crystal	space group	theory	remark	E_f [eV atom⁻¹]
InAlPSb	#160	vdW-DF-cx	doubtful: it includes the strain energy of another functional's geometry	-0.1
Ga2ZnGeN4	I-4	GGA-PBEsol	-	-0.4
Ta5Ru	Cmmm	BEEF-vdW	-	-0.2
Sn3Ge2Si	#119	mBEEF	-	0.1